Compound & Space group & System & Theory & Remark & Result & experiment \\
\hline
MgZn$_2$F$_6$ & P$\bar{3}$1m & 8 GPa & HSE06+BSE & - & E$_B$ of the lowest-lying direct exciton 1.567 eV; optical gap (lowest bright exciton) 6.472 eV; index of refraction at 589 nm (excitons included) 1.531 & - \\
RbK2TlBr4 & P2/m, #10 & +3.6% isotropic strain within the (001) plane & HSE06+BSE & - & E$_B$ of the lowest-lying direct exciton 0.836 eV; optical gap (lowest bright exciton) 3.836 eV; index of refraction at 589 nm (excitons included) 2.004 & - \\
Na$_2$HOCl & P4mm & - & G0W0+BSE & - & E$_B$ of the lowest-lying direct exciton 1.134 eV; optical gap (lowest bright exciton) 6.606 eV; index of refraction at 589 nm (excitons included) 1.572 & - \\
KBa$_2$SbO$_5$ & Immm & using the KBa$_2$BiO$_5$ cell parameters & G0W0+BSE & - & E$_B$ of the lowest-lying direct exciton 0.736 eV; index of refraction at 589 nm (excitons included) 1.904 & - \\
AlB$_4$N$_5$ & I$\bar{4}$m2 & 7.5 GPa & HSE06+BSE & - & E$_B$ of the lowest-lying direct exciton 0.383 eV; index of refraction at 589 nm (excitons included) 2.146 & - \\
moganite (SiO$_2$) & C2/c & biaxially strained by +1.5% in the (010) plane & HSE06+BSE & - & E$_B$ of the lowest-lying direct exciton 1.159 eV; index of refraction at 589 nm (excitons included) 1.591 & unstrained SiO2 (quartz, P3121): refractive index 1.553 (at 589.3 nm, 293 K); unstrained SiO2 (α-quartz, P3121): exciton binding energy 0.6 eV (single crystal, approximate, absorption edge minus first exciton peak) \\
Na$_2$PbSnCl$_6$ & R3 & -3% [0001] uniaxial strain & HSE06+BSE & - & E$_B$ of the lowest-lying direct exciton 0.851 eV; optical gap (lowest bright exciton) 3.607 eV; index of refraction at 589 nm (excitons included) 2.244 & - \\
SiSSe & Cmmm & - & HSE06+BSE & - & E$_B$ of the lowest-lying direct exciton 0.680 eV & - \\
LaCO & C2/m & - & HSE06+BSE & doubtful & E$_B$ of the lowest-lying direct exciton 0.520 eV; index of refraction at 589 nm (excitons included) 2.185 & - \\
KB$_3$S$_5$ & P1 & +2.4% [010] uniaxial strain & G0W0+BSE & - & E$_B$ of the lowest-lying direct exciton 1.039 eV; optical gap (lowest bright exciton) 3.749 eV; index of refraction at 589 nm (excitons included) 2.093 & - \\
Rb$_2$LiInF$_6$ & Fm$\bar{3}$m & - & HSE06+BSE & - & E$_B$ of the lowest-lying direct exciton 2.373 eV; optical gap (lowest bright exciton) 5.802 eV; index of refraction at 589 nm (excitons included) 1.532 & - \\
Cs2P2SO5 & Imm2 & -1% biaxial strain in the (001) plane & HSE06+BSE & - & E$_B$ of the lowest-lying direct exciton 2.439 eV; index of refraction at 589 nm (excitons included) 1.694 & - \\
RbNa$_2$NbO$_4$ & I$\bar{4}$2m & - & HSE06+BSE & - & E$_B$ of the lowest-lying direct exciton 1.464 eV; optical gap (lowest bright exciton) 4.626 eV; index of refraction at 589 nm (excitons included) 1.808 & - \\
SnTiO$_3$ & P2$_1$/m & - & HSE06+BSE & - & E$_B$ of the lowest-lying direct exciton 0.440 eV; optical gap (lowest bright exciton) 2.780 eV; index of refraction at 589 nm (excitons included) 2.555 & - \\
Ba$_3$SrNb$_2$O$_9$ & P$\bar{3}$m1 & - & HSE06+BSE & - & E$_B$ of the lowest-lying direct exciton 0.750 eV; optical gap (lowest bright exciton) 4.047 eV; index of refraction at 589 nm (excitons included) 2.185 & - \\
K$_2$CdSiO$_4$ & I$\bar{4}$ & - & G0W0+BSE & - & E$_B$ of the lowest-lying direct exciton 0.951 eV; optical gap (lowest bright exciton) 4.965 eV; index of refraction at 589 nm (excitons included) 1.702 & - \\
CdZrF$_6$ & Fm$\bar{3}$m & - & HSE06+BSE & - & E$_B$ of the lowest-lying direct exciton 2.718 eV; optical gap (lowest bright exciton) 6.401 eV; index of refraction at 589 nm (excitons included) 1.524 & - \\
BaHfP$_2$O$_8$ & C2/m & - & HSE06+BSE & - & E$_B$ of the lowest-lying direct exciton 1.358 eV; optical gap (lowest bright exciton) 5.705 eV; index of refraction at 589 nm (excitons included) 1.778 & - \\
BaSiF$_6$ & Fm$\bar{3}$m & biaxially strained by +4.5% in the (001) plane & HSE06+BSE & - & E$_B$ of the lowest-lying direct exciton 2.167 eV; optical gap (lowest bright exciton) 7.094 eV; index of refraction at 589 nm (excitons included) 1.366 & - \\
ScAlN2 & R3m & - & HSE06+BSE & - & E$_B$ of the lowest-lying direct exciton 0.563 eV; optical gap (lowest bright exciton) 3.443 eV; index of refraction at 589 nm (excitons included) 2.415 & - \\
wolframite InNbO$_4$ & - & 2 GPa & HSE06+BSE & - & E$_B$ of the lowest-lying direct exciton 0.547 eV; optical gap (lowest bright exciton) 4.569 eV; index of refraction at 589 nm (excitons included) 2.300 & - \\
LaCuO$_2$ & P6$_3$/mmc & - & HSE06+BSE & doubtful & E$_B$ of the lowest-lying direct exciton 0.745 eV; optical gap (lowest bright exciton) 3.367 eV; index of refraction at 589 nm (excitons included) 2.289 & - \\
antiferroelectric KCN & - & +2.25% [001]/[100] shear strain & HSE06+BSE & - & E$_B$ of the lowest-lying direct exciton 3.264 eV; optical gap (lowest bright exciton) 3.873 eV; index of refraction at 589 nm (excitons included) 1.554 & unstrained KCN (Fm-3m): refractive index 1.41 (single crystal, at 589 nm, 298 K) \\
Ta$_2$O$_5$ & C2/m & (100) in-plane biaxial strain of +2%, no out-of-plane cell relaxation & HSE06+BSE & - & E$_B$ of the lowest-lying direct exciton 0.731 eV; optical gap (lowest bright exciton) 3.510 eV; index of refraction at 589 nm (excitons included) 2.172 & unstrained Ta2O5 (phase not stated): refractive index 2.24 (single crystal, at 514.5 nm) \\